{"formula": "tetragonal perovskite barium metatitanate", "case": "point defect In_Ba", "xc": "r²SCAN", "remark": "the perfect host is probably unstable at 0 K", "d_min(In–O), q = +1 [Å]": 2.18, "Δr(In) from the lattice site, q = +1 [Å]": 0.76, "d_min(In–O), q = 0 [Å]": 2.29, "Δr(In) from the lattice site, q = 0 [Å]": 0.60}
{"formula": "Al at the Σ5 (001) twist grain boundary in fcc Cu", "case": "1.56 solute atoms per nm²", "xc": "RPBE", "remark": "the same calculation in r2SCAN missed its lab check", "ΔE_seg of the lowest-energy segregation site vs. the most stable bulk Cu site (negative = favourable) [eV]": -0.05}
{"formula": "Cl segregated to the coincidence interface between Ru(0001) and Si-terminated 3C-SiC(111)", "case": "on the highest-compression Ru site, 1 solute per 0.76 nm², 4:3 surface-cell ratio, 30° in-plane rotation, SiC under 1.4% and 1.4% strain", "xc": "r²SCAN", "remark": "not checked against measurements; an idealized interface, with no sites tried inside the SiC", "ΔE_seg (bulk Ru substitutional reference, negative = exothermic segregation) [eV]": -0.21}
{"formula": "gas-phase electron-impact dissociative ionization CHClBrI + e⁻ → Br⁺ + CHClI + 2e⁻", "xc": "CCSD(T)//ωB97X-D3(BJ)", "thermochemical onset at 0 K [eV]": 14.15}